DFT results

Mo(NMe2)4 adsorbed on W(110), with half a layer of O in threefold hollows (2×1), adsorbed without dissociation, 0.88/nm² | vdW-DF2 | length of the shortest adsorbate-to-surface N-W bond 2.31 Å